According to r²SCAN, FrFeF6 [R-3] has an average volume per atom of 17 Å³/atom. At the HSE06 level, CaAl2Sb2 [R-3m] (keeping the CaAl2As2 lattice) shows a calculated band gap of 0.3 eV. At the SevenNet-0 (machine-learned potential) level, V2MoFe [Fm-3m] shows an average volume per atom of 13 Å³/atom. According to PBEsol, cubic BaZrO3 [Pm-3m] ([001] axis strained uniaxially by +1%) has a lowest optical-branch frequency at the BZ center (negative for an imaginary mode) of 74.68 1/cm, a relative permittivity ε_r (electronic contribution, averaged over directions) of 4.935, a static refractive index n(0) averaged over directions of 2.221 and a refractive index difference n_e − n_o of -0.005. Measurements on unstrained BaZrO3 (Pm-3m) find an electronic permittivity of 4. At the HSE06 level, AlGa2AsO7 [Cm] (keeping the AlGa2PO7 lattice) shows a calculated minimum direct energy gap of 5.457 eV. At the HSE06 level, Pd3Hg [I4/mmm] shows a density of states within about 0.2 eV of the Fermi energy of 0.338 states/eV per atom and an avg. Fermi velocity v_F of 4.704 10⁵ m/s. At the QSGW level, MgCN2 [P63/mmc] (+2.25% shear strain between [1-100] and [0001]) shows a calculated minimum direct energy gap of 7.073 eV. At the PET-OMat-S (machine-learned potential) level, AlGaNAs [Pmc21] shows a bulk modulus B of 102 GPa. At the r²SCAN level, LaPtP [P63/mmc] (keeping the LaPtAs lattice) shows a ρλ along the c-axis of 127.5 10⁻¹⁶ Ω m². At the MACE-MPA-0 (machine-learned potential) level, RhCu4Al3 [P3m1] shows a heat of formation of -0.1 eV per atom. At the r²SCAN level, Li2O [Fm-3m] (+4.5% axial strain along [001] at fixed cross-section) shows an average nearest-neighbor distance of 2.010 Å, a shortest bond length from Li to its first coordination sphere of 2.010 Å and a maximum first-shell bond length around lithium of 2.010 Å. At the HSE06 level, SrMgIn4Pd2 [Immm] (remark: without LO-TO splitting) shows a maximum zone-center phonon frequency (no LO-TO splitting) of 326 1/cm. At the LDA level, HgZn3Te4 [R3m] shows an average volume per atom of 29 Å³/atom. At the LDA level, BiSb3Se6 [Pm] shows a heat of formation of -0.3 eV per atom. According to PBEsol+D3(BJ), Pb2CGe [P3m1] has a density of states within about 0.4 eV of the Fermi energy of 0.321 states/eV per atom. According to PBEsol, LaPd2Sn2 [C2/m] has an average volume per atom of 22 Å³/atom. According to PBEsol, Y2NiZnC [P4/mmm] has a lowest optical-branch frequency at the BZ center (negative for an imaginary mode) of 64.16 1/cm, an ab-plane electron-phonon resistivity at room temperature of 43.53 micro-ohm cm, a 300 K lattice-scattering resistivity along c of 25.94 micro-ohm cm, a total EPC strength λ of 0.442 and an electron mean free path (EMFP) at room temperature of 3.886 nm. According to r²SCAN, Na4Be4AsP3 [I4mm] (at 6 GPa) has a length of lattice vector a of 5.231 Å, a lattice parameter c of 12.88 Å, a D_calc of 2.788 g/cc, an average nearest-neighbor distance of 2.417 Å, a shortest bond length from As to its first coordination sphere of 2.300 Å and a maximum first-shell bond length around arsenic of 2.300 Å. At the rev-vdW-DF2 level, CoNi2Pd [R-3m] shows a density of states within about 0.2 eV of the Fermi energy of 1.209 states/eV per atom, an avg. Fermi velocity v_F of 3.062 10⁵ m/s, an electron spin polarization in an energy window around E_F of -69.24 % and a largest atomic spin magnetic moment of 1.751 μ_B. According to r²SCAN, Hf5GeN8 [R-3m] has a heat of formation of -1.4 eV per atom. At the HSE06 level, Ba2CaPbS4 [P2/m] (remark: doubtful) shows a CBM effective mass of 0.48 mₑ. According to LDA, B2NSb [R3m] has a calculated band gap of 0.0 eV. At the LDA level, Sr2TlTaO6 [Fm-3m] shows a calculated band gap of 2.8 eV. According to HISS, Cu3Au-type Pt3In (ε_biax = +0.8% in the (111) plane) has a calculated band gap of 0.0 eV. Experiment gives unstrained Pt3In (Cu3Au type, Pm-3m) a band gap of 0 eV (a metal, no gap). At the SCAN+rVV10 level, GaAs [P42/mnm] (+3.6% equibiaxial strain in (001), other strain components zero) shows a strain-induced change in total energy of 27.47 meV/atom and an average in-plane stress (tensile positive) of 4.947 GPa. According to HSE06, CdCuOS [P4/nmm] (remark: doubtful: it relaxed to a cell whose proportions differ from the given one's by over 8%) has a bulk modulus B of 37 GPa. According to mBEEF, Ir3S8 [R-3] has an average volume per atom of 16 Å³/atom. According to PET-MAD-S 1.6 (machine-learned potential), TiAl2 [Cmmm] (ε_biax = -2% in the (100) plane) (remark: without LO-TO splitting) has a maximum zone-center phonon frequency (no LO-TO splitting) of 372 1/cm. According to r²SCAN, ZnCdO2 [P-6m2] has a maximum zone-centre phonon frequency ω_max of the modelled cell of 566.2 1/cm. At the SG4 level, K2LiIrCl6 [I4/m] shows an average volume per atom of 23 Å³/atom. According to optB88-vdW, HfMoSi [Fmmm] has a density of states within about 0.2 eV of the Fermi energy of 0.731 states/eV per atom. According to PBEsol, SrCaPt2Ga [Imm2] (ε_biax = -1.5% in the (010) plane) has a density of states within about 0.2 eV of the Fermi energy of 0.394 states/eV per atom, a strain-induced change in total energy of 4.654 meV/atom and an average in-plane stress (tensile positive) of -2.280 GPa.